Computed values

rev-vdW-DF2 run on reaction HfCpNCl2* → HfCpNCl* + Cl* on Hf/N-terminated HfN(100) finished: Hf–Cl distance in the transition state, breaking bond = 3.51 Å, imaginary frequency of the transition state (magnitude, rigid slab) = 23 cm⁻¹, net QTAIM charge on the adsorbate in the transition state = -1.43 e, ZPVE correction to the forward barrier height = -0.01 eV